w-AlN, nearest-neighbor Sc$_\text{Al}$–N$_\text{i}$ pair, charge 0, spin 1/2, about Cs symmetry by PBEsol on HSE06 geometries -> net unpaired spin on all aluminum atoms combined 0.10 electrons, net unpaired spin on all nitrogen atoms combined 0.91 electrons, net unpaired spin on all scandium atoms combined -0.01 electrons
theta-Al$_{2}$O$_{3}$ [C2/m], nearest-neighbor Hf$_\text{Al}$–Mg$_\text{Al}$ pair, charge -1, spin 1/2, on the Al site with 6 O at a mean 1.93 Å and the Al site with 6 O at a mean 1.93 Å, about C1 symmetry by DFT-HSE06 -> net unpaired spin on all aluminum atoms combined 0.23 electrons, net unpaired spin on all hafnium atoms combined 0.42 electrons, net unpaired spin on all magnesium atoms combined 0.00 electrons, net unpaired spin on all oxygen atoms combined 0.36 electrons
rutile GeO$_{2}$ [P4$_{2}$/mnm], nearest-neighbor Al$_\text{Ge}$–Al$_\text{Ge}$ pair, charge -1, spin 1/2, about Cs symmetry by r2SCAN on HSE06 geometries -> net unpaired spin on all aluminum atoms combined -0.01 electrons, net unpaired spin on all germanium atoms combined -0.03 electrons, net unpaired spin on all oxygen atoms combined 1.04 electrons
HfZrO4 [Pc], Al on Hf's site next to Y on Zr's site, polar orthorhombic phase, Hf and Zr in alternate (001) planes, charge -1, spin 1/2, about C1 symmetry by DFT-HSE06 (remark: this charge is never the stable one) -> net unpaired spin on all aluminum atoms combined -0.01 electrons, net unpaired spin on all hafnium atoms combined -0.01 electrons, net unpaired spin on all oxygen atoms combined 1.03 electrons, net unpaired spin on all yttrium atoms combined 0.00 electrons, net unpaired spin on all zirconium atoms combined -0.01 electrons